First-principles data

PBEsol gives a boron-on-silicon substitution (B_Si) (site 1 of 5) in ordered Ge0.375Si0.625 (R3m) (1 out of 20) a calculated widest band gap in the vicinity of the Fermi level of 0.238 eV and a calculated HOMO-LUMO energy gap ΔE_HL of 0.000 eV.

LDA gives a lanthanum-on-bismuth substitution (La_Bi) (site 2 of 2) in PbBi2SnO6 (R3) (1 out of 8) a calculated widest band gap in the vicinity of the Fermi level of 2.047 eV and a calculated HOMO-LUMO energy gap ΔE_HL of 2.047 eV.

Measurements on La2O3 (C-form, Ia-3) find an optical gap of 5.6 eV (film, onset of strong absorption, UV absorption edge). HSEsol gives a neutral oxygen interstitial (O_i) in cubic La2O3 (40-atom supercell) a calculated widest band gap in the vicinity of the Fermi level of 4.743 eV and a calculated HOMO-LUMO energy gap ΔE_HL of 4.743 eV.

HSE06@PBE gives Mg4GeSiO8 (P3m1) a calculated widest band gap in the vicinity of the Fermi level of 5.844 eV and a calculated HOMO-LUMO energy gap ΔE_HL of 5.844 eV.

HSE06@PBE predicts that C substituting for N (next to 1 Ge and 2 Si) in GeSi5N8 (I-4) (1 in 16) (remark: doubtful) has a calculated widest band gap in the vicinity of the Fermi level of 2.274 eV.

PBEsol gives I substituting for S (3-fold site) in a sheet of Bi4S3Te3 (1 in 6) a calculated widest band gap in the vicinity of the Fermi level of 0.492 eV and a calculated HOMO-LUMO energy gap ΔE_HL of 0.000 eV.

HSE06@PBE predicts that a sulfur-on-iodine substitution (S_I) in Cs2FI (P4/mbm) (1 out of 8) has a calculated widest band gap in the vicinity of the Fermi level of 2.144 eV, a calculated HOMO-LUMO energy gap ΔE_HL of 1.917 eV, a cell spin magnetic moment of 1 μB and a maximum local spin moment of 0.419 μB.

Experiment gives Ba0.5Sr0.5TiO3 (alloy, Pm-3m) an optical gap of 3.2 eV (film, spin-coated at 8000 rpm on Si, annealed at 850 C, Tauc plot from reflectance). PBEsol gives an iron-on-titanium substitution (Fe_Ti) (site 1 of 2) in BaSrTi2O6 (Cm) (1 out of 6) (remark: doubtful) a calculated widest band gap in the vicinity of the Fermi level of 0.487 eV.

PBEsol predicts that neutral hydrogen in an interstitial position (H_i) in MgZn5O6 (P3m1) (36-atom supercell) has a calculated widest band gap in the vicinity of the Fermi level of 0.717 eV and a calculated HOMO-LUMO energy gap ΔE_HL of 0.000 eV.

HSE06 gives N substituting for O (6-fold site) in Na3In2CoO6 (C2/m) (16.7% N) (remark: doubtful) a calculated widest band gap in the vicinity of the Fermi level of 1.553 eV.

PBE+D3 gives a sulfur-on-arsenic substitution (S_As) (next to 2 Al and 2 Ga) in GaAl2As3 (I-4m2) (doped with 6.67% sulfur) (remark: doubtful: the cell isn't fully relaxed) a calculated widest band gap in the vicinity of the Fermi level of 1.131 eV and a calculated HOMO-LUMO energy gap ΔE_HL of 0.000 eV.

HSE06@PBE predicts that a neutral sulfur monovacancy (V_S) (next to 3 Sn) in HfSnS4 (P-3m1) (24-atom supercell) has a calculated widest band gap in the vicinity of the Fermi level of 1.286 eV and a calculated HOMO-LUMO energy gap ΔE_HL of 1.286 eV.